We ran PET-OMat-S (machine-learned potential) on LaAuAlSi2 [I4mm, #107] and found that its wavenumber of the lowest-lying optical phonon at the Brillouin zone centre (negative if imaginary) is 77.05 cm-1.
When SrZnCdF6 [P312, #149] ((0001)-plane biaxial strain: +2%, cell clamped out of plane) is calculated with DFT-PBEsol, the calculated VBM–CBM gap is 4.06 eV.
When Mg3BN3 [P63/mmc] (-0.75% biaxial strain in the (0001) plane) is calculated with rVV10 (remark: without LO-TO splitting), the highest-frequency Γ mode without LO–TO splitting is 1796 cm-1.
We ran WC on Cs2KLuCl6 [Fm-3m, #225] and found that its mean atomic volume is 33.1 Å³/atom.